[r²SCAN with HSE06 band edges] BeSeO₃·H₂O in P2₁2₁2₁, lithium interstitial (Liᵢ) (remark: further charges may be stable): unpaired electrons (charge +1) = 0.00, unpaired electrons (charge 0) = 1
[r²SCAN+rVV10 with HSE06 band edges] BaTeS₃ in Pnma, antimony dopant on a tellurium site (Sb_Te): transition level above valence band (0/-1) = 1.00 eV, transition level below conduction band (0/-1) = 1.68 eV
[r²SCAN with HSE06 band edges] Li₂Mg₂(SO₄)₃ in Pbcn, carbon dopant on an oxygen site (C_O), site 8d at 0.18 0.17 0.74, in the growth that favours it most (remark: further charges may be stable): formation energy with Fermi level in mid gap = 5.18 eV
[r²SCAN+rVV10] CaBiCuSe3 in P21/m, (001) surface, ending in Se over BiSe: tensile surface stress averaged over directions = 1.5 N/m
[r²SCAN with HSE06 band edges] Bi₂O₂(SeO₄) in Ccce, oxygen vacancy (V_O), site 16i at 0.16 0.18 0.41, in equilibrium with the phases into which the crystal would decompose (remark: further charges may be stable): formation energy with Fermi level in mid gap = 0.23 eV
[r²SCAN with HSE06 band edges] KSrF₃ in Pmmn, fluorine vacancy (V_F), site 2b at 0.25 0.75 0.09 (remark: By its imaginary polar vibration the perfect crystal would distort at 0 K, and these numbers are for the undistorted form): transition level above valence band (+1/0) = 6.87 eV, transition level below conduction band (+1/0) = 1.36 eV, transition level above valence band (0/-1) = 7.96 eV, transition level below conduction band (0/-1) = 0.27 eV
[hybrid DFT (HSE06)] alpha-quartz germanium oxide, nitrogen dopant on an oxygen site adjacent to a silicon dopant on a germanium site (N_O–Si_Ge) (remark: the host may rearrange around N_O–Si_Ge(+2); shallow levels aren't counted): highest stable charge = 2 e
[hybrid DFT (HSE06)] CuAlSeS in Cc, (110) slab, outermost layer Cu, subsurface Se and Cu, from the bulk band edges: electron affinity = 3.22 eV
[DFT (r2SCAN)] RbNaLi6Si2O8 in C2/m, (20-3) surface, ending in Li (out of Li2Si) over Rb0.5O2 (out of RbNaLi2O6), O, LiSi (out of Li2Si), Li (out of Li2Si), Rb0.5NaLi2O4 (out of RbNaLi2O6), O, LiSi (out of Li2Si) and Li2Si: surface energy = 0.80 J/m²
[DFT (r2SCAN)] Mg₈IrAu₂ in C2/m, (010) slab, outermost layer Mg₈IrAu₂, subsurface Mg₈IrAu₂: tensile surface stress averaged over directions = 1.1 N/m
[r²SCAN with HSE06 band edges] praseodymium oxytelluride in I4/mmm, tellurium self-interstitial (Teᵢ), in the growth that favours it most (remark: further charges may be stable): formation energy with Fermi level in mid gap = 1.98 eV
[r²SCAN on a learned potential's paths] Hf3ZrO8 in P-1, O migration by the vacancy mechanism, charge: -2, path: the easiest that leads in all three directions: migration barrier in all three directions = 0.97 eV